DFT results

r2SCAN meta-GGA gives the (110) surface plane of Hf2Zr2TiN5 (I4mm, tetragonal) (d_slab = 9.0 Å) a mean distance to the nearest neighbour of 2.147 Å, a distance between the film's outermost nuclei of 7.003 Å and a shortest distance between two atoms of 2.006 Å.
DFT (PBEsol) predicts that the (101) surface plane of SmB2C2 (P4/mbm, tetragonal) (d_slab = 7.6 Å) has a mean distance to the nearest neighbour of 1.704 Å, a distance between the film's outermost nuclei of 6.480 Å and a shortest distance between two atoms of 1.454 Å.
r2SCAN meta-GGA predicts that the (001) surface plane of HfAuIn (Cmcm, orthorhombic) (d_slab = 8.4 Å) has a mean distance to the nearest neighbour of 2.849 Å, a distance between the film's outermost nuclei of 7.629 Å and a shortest distance between two atoms of 2.749 Å.
HSE06 hybrid DFT gives the (010) surface plane of CuBSe2 (Pna21, orthorhombic) (d_slab = 3.7 Å) a mean distance to the nearest neighbour of 2.040 Å, a distance between the film's outermost nuclei of 2.856 Å and a shortest distance between two atoms of 1.928 Å.